According to r²SCAN, Al4 Si3 (Pmma) has a density ρ of 2.55 g/cm³, an E_hull (compound itself excluded from the hull) of 67 meV per atom, an E_coh per atom of 3.99 eV/atom and a N(E_F) of 0.25 per eV per atom. At the r²SCAN level, Li1 O2 Sc1 (I4_1/amd) shows a density ρ of 3.44 g/cm³, an E_hull (compound itself excluded from the hull) of -67 meV per atom and an E_coh per atom of 6.07 eV/atom.